DFT results

r2SCAN meta-GGA gives In3GaP4 (space group P-43m) (at 600 K) a frequency at which the normalised accumulated lattice thermal conductivity reaches 50% of 50 cm-1 and a frequency at which the normalised accumulated lattice thermal conductivity reaches 90% of 97 cm-1. r2SCAN meta-GGA predicts that Ba2P2O7 (space group Pnma) (at 300 K) has a phonon frequency at 50% of cumulative κ_lat (grain size 100 nm) of 49 cm-1 and a phonon frequency at 90% of cumulative κ_lat (grain size 100 nm) of 157 cm-1. r²SCAN + spin-orbit coupling predicts that electron carriers in Ge4 O9 Sr1 (space group P321) has a maximum S²σ/τ at 300 K of 2.6 ×10¹⁰ W/(m K² s), a maximum S²σ/τ at 600 K of 7.0 ×10¹⁰ W/(m K² s) and a maximum S²σ/τ at 900 K of 13 ×10¹⁰ W/(m K² s). r²SCAN + spin-orbit coupling gives Au1 Cu1 In2 Se4 (space group I-42m) (remark: The undoped crystal's own electrons and holes change the coefficient by 10 μV/K or more up to 10¹⁹ per cm³ at 300 K, up to 10²⁰ at 600 K and up to 10²⁰ at 900 K, and the second set's often at heavier doping and lower temperature too. Those values, of which some even have their sign reversed, hang on the gap, and on giving electrons and holes the same relaxation time. r2SCAN usually makes a gap too narrow. HSE06 gives these bands a gap of 0.22 eV) an intrinsic electron or hole concentration at 300 K of 3.6e+18 cm⁻³, an intrinsic electron or hole concentration at 600 K of 1.2e+19 cm⁻³ and an intrinsic electron or hole concentration at 900 K of 2.6e+19 cm⁻³. r²SCAN + spin-orbit coupling predicts that electron carriers in β-BaZr(PO4)2 has an absolute Seebeck coefficient S(T = 300 K) at doping level N = 1e+18 cm⁻³ of -498 μV K⁻¹, an absolute Seebeck coefficient S(T = 300 K) at doping level N = 1e+19 cm⁻³ of -302 μV K⁻¹, an absolute Seebeck coefficient S(T = 300 K) at doping level N = 1e+20 cm⁻³ of -131 μV K⁻¹ and an absolute Seebeck coefficient S(T = 300 K) at doping level N = 1e+21 cm⁻³ of -27 μV K⁻¹. r2SCAN meta-GGA predicts that Ca5N2S2 (space group C2/m) (at 300 K) has a phonon frequency at 50% of cumulative κ_lat (grain size 100 nm) of 88 cm-1 and a phonon frequency at 90% of cumulative κ_lat (grain size 100 nm) of 246 cm-1. r2SCAN meta-GGA gives Ca4 Ir6 O19 (space group I23) a first-neighbor distance r(Ir–O) of 1.93 Å and a first-neighbor distance r(Ca–O) of 2.25 Å. r²SCAN+U and HSE06 predicts that Mg14 Mn1 Ni1 O16 (space group Pmmm) has a static k value of 10.3. r²SCAN + spin-orbit coupling gives electrons in TeO2 (space group Pmc21) an absolute Seebeck coefficient S(T = 300 K) at doping level N = 1e+18 cm⁻³ of -611 μV K⁻¹, an absolute Seebeck coefficient S(T = 300 K) at doping level N = 1e+19 cm⁻³ of -414 μV K⁻¹, an absolute Seebeck coefficient S(T = 300 K) at doping level N = 1e+20 cm⁻³ of -226 μV K⁻¹ and an absolute Seebeck coefficient S(T = 300 K) at doping level N = 1e+21 cm⁻³ of -80 μV K⁻¹. r²SCAN and r²SCAN+rVV10 gives Ba2 Sr1 Te3 (space group Immm) a static k value of 11.0. r²SCAN+rVV10 predicts that Mn1 O6 Pd2 (space group P-31m) (at 600 kelvin) has a median heat-carrier speed in the least thermally conductive direction of 1.4 km/s and a median lifetime of heat-carrying phonons along the direction of lowest thermal conductivity of 19 ps. r²SCAN + spin-orbit coupling predicts that holes in O6 Pd1 Sr2 Ti1 (space group I4/m) (remark: The undoped crystal's own electrons and holes change the coefficient by 10 μV/K or more up to 10¹⁸ per cm³ at 600 K and up to 10¹⁹ at 900 K, and the second set's often at heavier doping and lower temperature too. Those values, of which some even have their sign reversed, hang on the gap, and on giving electrons and holes the same relaxation time. r2SCAN usually makes a gap too narrow. HSE06 gives these bands a gap of 2.27 eV) has an absolute Seebeck coefficient S(T = 600 K) at doping level N = 1e+18 cm⁻³ of 823 μV K⁻¹, an absolute Seebeck coefficient S(T = 600 K) at doping level N = 1e+19 cm⁻³ of 636 μV K⁻¹, an absolute Seebeck coefficient S(T = 600 K) at doping level N = 1e+20 cm⁻³ of 438 μV K⁻¹ and an absolute Seebeck coefficient S(T = 600 K) at doping level N = 1e+21 cm⁻³ of 245 μV K⁻¹.